{"compound": "a-Si₃N₄ with 4.3 NH₂/nm² and 4.3 NH/nm²", "system": "reaction N-H* + Hf(NEtMe)4 → N-Hf(NEtMe)3* + HNEtMe (Hf(NEtMe)4 = tetrakis(ethylmethylamido)hafnium) at a full inhibitor layer of acetic acid (bound by AcOH + NH2* → C2H3O2* + NH3; 4.3 per nm²), less one molecule per cell,, 1.16 nm² surface unit cell", "method": "r²SCAN+rVV10", "remark": "one patch of a glass that a learned potential made; the slab has a lower form", "Bader charge on the reacting H atom in the transition state [e]": 0.50, "Bader charge on the reacting Hf atom in the transition state [e]": 2.47}